First-principles data

orthorhombic In2GaSb3 [Imm2] / DFT (LDA) / ΔE_f -0.09 eV atom⁻¹
orthorhombic ordered NaBr0.75Cl0.25 [Amm2] / DFT-PBEsol / ΔE_f -1.62 eV atom⁻¹
orthorhombic Pt2CuZn [Pmmm] / r2SCAN+SOC / ΔE_f -0.38 eV atom⁻¹
orthorhombic Cd3S2Se [Imm2] / DFT (LDA) / ΔE_f -0.62 eV atom⁻¹
alpha-W2C [P-3m1] / DFT-PBEsol / ΔE_f -0.03 eV atom⁻¹ [experiment: formation enthalpy = -26.4 kJ/mol (298 K)]
tetragonal Ca2RhAuN [P4/mmm] / DFT (LDA) / ΔE_f -0.88 eV atom⁻¹
Pd5Pb [C2/m] / r2SCAN-L / ΔE_f -0.20 eV atom⁻¹
trigonal Ba3PbSn2O9 [P-3m1] / optB86b-vdW (remark: doubtful: it includes the strain energy of another functional's geometry) / ΔE_f -2.28 eV atom⁻¹